Computed values

An H atom (neighbours Zn at 1.76 Å (which has 3 O), Zn at 1.78 Å (4 O); nearest O at 2.26 and 2.35 Å) with the most spin in its sphere at interstitial H (charge 0; as H on metal; nearest metals Zn at 1.8 Å, Zn at 1.8 Å, In at 2.7 Å, Ga at 2.9 Å and In at 3.1 Å) in amorphous InGaZnO4 with a low mass density of 4.75 g cm⁻³ was studied in DFT (r2SCAN) (remark: a learned potential made the glass; the structure isn't a minimum in HSE06; this form is never the stable one in HSE06), where its ¹H isotropic hyperfine coupling constant equals 735 MHz, its principal ¹H hyperfine coupling constant of least magnitude equals 731 MHz, its ¹H HFCC (intermediate-magnitude principal component) equals 735 MHz and its A_max(¹H) (hyperfine principal value of largest magnitude) equals 739 MHz.